First-principles data

monoclinic Li3In(PO4)2 in C2/m, monoclinic by r2SCAN meta-GGA => In 5s orbital occupancy per atom 0.5, occupied In 5s band center relative to the valence band maximum -6.36 eV, In 5p orbital occupancy per atom 0.8, occupied In 5p band center relative to the valence band maximum -4.94 eV, P 3p orbital occupancy per atom 1.1, occupied P 3p band center relative to the valence band maximum -5.11 eV
monoclinic RbZn(HSeO3)2Br in P2/c, monoclinic by r2SCAN shifted to the HSE06 gap => n(589 nm) at 24° from the a axis 1.74, nb(589 nm) 1.77, refractive index at 589 nm at 11° to the c axis 1.82
orthorhombic YIn in Cmcm, orthorhombic by r2SCAN meta-GGA => Y local moment 0.08 μB
Li2SiSeS2 in Cmc21 by r2SCAN meta-GGA => cell volume per atom 20.7 A^3/atom
cubic YCu4In in F-43m, cubic by r2SCAN meta-GGA => L* 87, CIELAB a* 0.00, colour coordinate b* 6, C*ab 6
monoclinic CuAu3Zn in C2/c, monoclinic by r2SCAN meta-GGA => copper 3d density of states at the Fermi energy per eV per copper atom 0.098, gold 5d density of states at the Fermi energy per eV per gold atom 0.069, zinc 3d density of states at the Fermi energy per eV per zinc atom 0.006
monoclinic Na3LiZr2S6 in C2/m, monoclinic by r2SCAN meta-GGA => Zr 4d orbital occupancy per atom 2.5, S 3p orbital occupancy per atom 4.9, occupied S 3p band center relative to the valence band maximum -1.87 eV
trigonal Fe3B7O13Cl boracite by r2SCAN+U => Cl 3p orbital occupancy per atom 5.6, occupied Cl 3p band center relative to the valence band maximum -3.47 eV
argyrodite-type Ag7AsS6 by r2SCAN meta-GGA => EFG tensor eigenvalue Vzz for As 1.28 ×10²¹ V/m², EFG asymmetry (As) 0.00, magnitude of the As quadrupole coupling constant 9.65 MHz, max. NQR freq. (As) 4.83 MHz
rhombohedral Sr6Mn5O15 in R32, rhombohedral by r2SCAN+U => cell volume per atom 12.9 A^3/atom
tetragonal Ba3Fe2O7 in I4/mmm, tetragonal by r2SCAN+U => average Ba Bader charge 1.56 e, average Fe Bader charge 1.92 e, average O Bader charge -1.22 e
orthorhombic CaMg2Cu in Cmcm, orthorhombic by r2SCAN meta-GGA => unscreened Drude plasma energy 4.96 eV, unscreened plasma energy (minimum over polarisation directions) 4.07 eV, position of the lowest plasmon resonance 10.57 eV, −ε′/ε″ (633 nm) 0.70, fraction of incident sunlight absorbed by an opaque specimen 24 %, VLT (10 nm film) 28 %
LaScMoO6 in P312 by r2SCAN meta-GGA => La 5d orbital occupancy per atom 1.0, occupied La 5d band center relative to the valence band maximum -2.48 eV, La 4f orbital occupancy per atom 0.2, occupied La 4f band center relative to the valence band maximum -1.38 eV, Sc 3d orbital occupancy per atom 1.2, occupied Sc 3d band center relative to the valence band maximum -2.32 eV
Pr2Mn3Sb4S12 in P-1 by r2SCAN meta-GGA => elastic modulus c11 75.4 GPa, elastic modulus c12 26.0 GPa, elastic modulus c13 24.1 GPa, elastic modulus c22 69.5 GPa, elastic modulus c23 29.1 GPa, elastic modulus c33 83.2 GPa
monoclinic Fe2Pd8Zn in C2/m, monoclinic by r2SCAN meta-GGA => first-neighbor distance r(Fe–Pd) 2.58 Å, first-neighbor distance r(Pd–Zn) 2.62 Å
rhombohedral BaPH in R3m, rhombohedral by r2SCAN shifted to the HSE06 gap => refractive index in the long-wavelength limit 2.38, electronic dielectric constant 5.69, index of refraction at 589 nm 2.90, birefringence in the long-wavelength limit 0.086, birefringence (λ = 589 nm) 0.185, direct absorption edge (α = 1 μm⁻¹) 1.98 eV